Task: estimate the transition-state theory on ωB97M-V//r2SCAN+rVV10 result for the reaction O-H* + ZnEt2 → O-ZnEt* + C2H6 (ZnEt2 = diethylzinc) at a full inhibitor layer of (dimethylamino)trimethylsilane (bound by SiMe3(NMe2) + H* → SiC3H9* + C2H7N; 2.5 per nm²) on a-HfO2 with an OH site density of 6.7 sites/nm² (surface cell area 1.19 nm², p = 10 Pa) (remark: not checked against measurements; one patch of a glass that a learned potential made; with estimated vibrations).
Answer: k_B T² d ln k/dT for the reaction from the adsorbed state at 250 °C 0.54 eV, log10[k(250 °C)/s⁻¹] for the adsorbed precursor state reacting 5.8, log10 of the rate constant of the reverse reaction in s⁻¹ at 250 °C -5.4 and log10 γ (γ = reaction probability per collision) at 250 °C -5.7

Task: estimate the transition-state theory on rev-vdW-DF2//r2SCAN+rVV10 result for the reaction Mo(NMe2)3* + H2 → MoH(NMe2)2* + HNMe2 on Si(100)-(2×1), with one H on each dimer atom, carrying the product of Si-H* + Mo(NMe2)4 → Si-Mo(NMe2)3* + HNMe2 (1.18 nm² cell, gas at 10 Pa) (remark: not checked against measurements; a lower path may exist; the precursor's own reaction is doubtful).
Answer: k_B T² d ln k/dT for the reaction from the adsorbed state at 250 °C 1.08 eV, log10[k(250 °C)/s⁻¹] for the adsorbed precursor state reacting 3.4, log10 of the rate constant of the reverse reaction in s⁻¹ at 250 °C 9.0 and log10 γ (γ = reaction probability per collision) at 250 °C -11.1

Q: What does transition-state theory on r2SCAN+rVV10 give for the reaction MoH(C5H5)2* + H2 → MoH2(C5H5)2* + H* (with that H on an atom that held the fragment, and then MoC10H12 leaves to the gas) on β-Si3N4(0001) with 6.0 OH and 6.0 NH per nm², carrying the product of O-H* + MoCp2H2 → O-MoH(C5H5)2* + H2 (surface cell area 1.50 nm², p = 10 Pa) (remark: not checked against measurements; the slab has a lower form)?
A: The k_B T² d ln k/dT for the reaction from the adsorbed state at 250 °C is 1.41 eV, the log10 of the frequency factor for reaction of the adsorbed molecule in s⁻¹ at 250 °C is 10.5, the log10[k(250 °C)/s⁻¹] for the adsorbed precursor state reacting is -3.1, the log10 of the rate constant of the reverse reaction in s⁻¹ at 250 °C is -2.1, the Arrhenius activation energy for product desorption into the gas phase at 250 °C is 0.80 eV and the log10 of the prefactor of desorption of the gaseous product in s⁻¹ at 250 °C is 18.3.

Q: What does transition-state theory on r2SCAN+rVV10 give for the reaction [C4H9S]* + MoCl5 → Cl* + [C4H9S]MoCl4 at a full inhibitor layer of butanethiol (bound by BuSH → C4H9S* + ½ H2; 5.4 per nm²), less one molecule per cell, on bare Pt(111) (1.67 nm² cell, gas at 10 Pa) (remark: not checked against measurements; a lower path may exist; from a constrained structure, not a true saddle; the products lie above the transition state; the top may be a constrained point on the way into the layer; with estimated vibrations)?
A: The k_B T² d ln k/dT for the reaction from the adsorbed state at 400 °C is 0.61 eV, the log10 of the frequency factor for reaction of the adsorbed molecule in s⁻¹ at 400 °C is 13.5, the log10[k(400 °C)/s⁻¹] for the adsorbed precursor state reacting is 8.9 and the log10 γ (γ = reaction probability per collision) at 400 °C is -3.6.